Crystal	Symmetry	Case	Method	Remark	Result	experimental value
hexagonal ditantalum nitride	P-31m, #162	Na_Ta, sublattice concentration 1/18	rev-vdW-DF2	-	electronic DOS in a window of about ±0.4 eV centered on the Fermi energy 0.322 states/eV per atom	-
Zr3TiSe8	R-3m	V substituting for Zr, 1 in 6	rVV10	doubtful: the moment doesn't fit the electron count, so bands are partly filled on this k-mesh	electronic DOS in a window of about ±0.4 eV centered on the Fermi energy 0.326 states/eV per atom; DOS spin polarization near E_F 39.32 %; total spin moment per cell 1.173 Bohr magnetons; largest local magnetic moment (spin contribution) 1.283 Bohr magnetons	-
Au4Ag3CdIn	Cm, #8	-	HSE	-	electronic DOS in a window of about ±0.4 eV centered on the Fermi energy 0.262 states/eV per atom	-
bcc Fe	Im-3m	-	GGA-PBEsol	-	electronic DOS in a window of about ±0.4 eV centered on the Fermi energy 0.932 states/eV per atom; DOS spin polarization near E_F 34.94 %; largest local magnetic moment (spin contribution) 2.089 Bohr magnetons	ordered moment = 2.175 μB (α, for Fe, 300 K, spin moment)
Sr2Au3Ga4Bi	C222	-	HSE	-	electronic DOS in a window of about ±0.4 eV centered on the Fermi energy 0.324 states/eV per atom	-
RhAl5	I4/mcm, #140	Ge_Al (2-fold site), sublattice concentration 1/20	LDA	-	electronic DOS in a window of about ±0.4 eV centered on the Fermi energy 0.300 states/eV per atom	-
Ti4SiC2S	P-6m2, #187	neutral V_Si, calculated in a cell of 32 atoms	HSE	-	electronic DOS in a window of about ±0.4 eV centered on the Fermi energy 0.318 states/eV per atom	-
BaIr8P4	I4/m	-	LDA	-	electronic DOS in a window of about ±0.4 eV centered on the Fermi energy 0.433 states/eV per atom	-
La2Rh4AlGe3	P-4m2, #115	-	r²SCAN	-	electronic DOS in a window of about ±0.4 eV centered on the Fermi energy 0.606 states/eV per atom	-
CaLa2RhS4O2	P-1	-	TM	-	electronic DOS in a window of about ±0.4 eV centered on the Fermi energy 0.369 states/eV per atom	-
Ti3CoAl8	P2/m, #10	-	HSE	-	electronic DOS in a window of about ±0.4 eV centered on the Fermi energy 0.324 states/eV per atom	-
Ca3Ni4Si4N3	I4/mmm, #139	Al_Si (site 1 of 2), 25% Al doping	HSE	-	electronic DOS in a window of about ±0.4 eV centered on the Fermi energy 0.164 states/eV per atom	-